Calculated properties

We ran rev-vdW-DF2 on EtNH2 adsorbed on bare Co(0001) (intact molecule, surface coverage 1.19 nm^-2) and found that its shortest N_ads–Co_surf bond distance is 2.08 Å. When an In atom (bonded to 5 O; 3.60 Å from the defect) at an O vacancy holding one H (charge +1; as H on metal; the missing O was bonded to 2 In, 1 Ga and 1 Zn; nearest metals Ga at 1.8 Å, Zn at 2.0 Å, In at 2.5 Å, In at 3.1 Å and In at 3.7 Å) in InGaZnO4 in a low-density amorphous state at 5.24 g/cm³ is calculated with DFT-r2SCAN (remark: such values missed their lab check, which had only other elements; a learned potential made the glass), the ¹¹⁵In quadrupole coupling C_Q (eQV_zz/h) is -193 MHz and the electric field gradient asymmetry parameter is 0.67. We ran transition-state theory on optB88-vdW//r²SCAN+rVV10 on H2 adsorbed on a full inhibitor layer of diethyl sulfide (bound by Et2S → C2H5S* + C2H5*; 2.6 per nm²) on clean Mo(110) (1.54 nm² of surface per supercell) (remark: r2SCAN+rVV10 missed its lab check on layers' densities and losses; the reference surface relaxed to a lower form) and found that its Arrhenius Ea for molecular desorption at 250 °C is 0.00 eV, its log10 of the molecular desorption rate constant in s⁻¹ at 150 °C is 11.7, its log10 of the molecular desorption rate constant in s⁻¹ at 250 °C is 11.8, its log10 of the molecular desorption rate constant in s⁻¹ at 350 °C is 11.7 and its log10 of the molecular desorption rate constant in s⁻¹ at 450 °C is 11.7. We ran rev-vdW-DF2 on r²SCAN+rVV10 geometries on one NH3 molecule in P-doped amorphous SiO2 (PSG) with eight Si atoms for every P atom (simulation cell Si32P4O74) (at the migration bottleneck of one glass model, inside a ring with 7 Si and 7 O members, centred 2.44 Å from the nearest atom before gas insertion, tightest contact 2.03 Å from guest H to host O) (remark: not checked against measurements; the glass is a bond-switching model) and found that its activation energy of permeability (peak of the lowest-barrier path across the glass, gas-phase reference) is 0.29 eV and its activation energy for diffusion, from the most stable site to the top of the easiest path through the glass is 1.05 eV.